germanium (100) surface in the 2×1 reconstruction with one hydrogen atom bonded to each dimer atom, surface Ge atom (bonded to 3 Ge, and to C of the adsorbate; level with the adsorbate-free surface's top heavy atom) beside the adsorbed product of the step Ge-H* + AlMe2(OiPr) → Ge-Me* + AlHMe(OiPr), surface concentration Γ = 0.78 nm⁻² by r2SCAN ΔSCF on r2SCAN+rVV10 geometries (remark: a 3p hole stands in for the 3d one; the product may have lower forms) → Ge 3d5/2 BE (vs. E_vac of the adsorbate-free surface, one-point calibration to experiment) 33.79 eV, Ge 3d5/2 chemical shift referenced to the substrate's own Ge 3d5/2 line 0.13 eV, Ge 3d5/2 XPS shift due to initial-state effects, measured from the substrate's own peak -0.05 eV, final-state contribution to the Ge 3d5/2 core-level shift relative to the substrate peak 0.18 eV